Computed values

- CaMgLa2Ga8 (P-4m2), 1 + 1 superlattice: HSE mean atomic volume 21.2 A^3/atom